First-principles data

Task: estimate the RPBE//r2SCAN+rVV10 result for the reaction Hf(py)* + pyridine(g) → Hf(py)2* (py = pyridine) at a top Hf atom (originally bonded to 5 F and 1 O) on amorphous HfO2 film surface carrying 6.7 fluorine atoms per nm² (surface unit cell of 1.19 nm²) (remark: not checked against measurements; a state may be metastable; one patch of a glass that a learned potential made; the surface is metastable, as it has a lower form).
Answer: reaction energy of the ligand's uptake -0.54 eV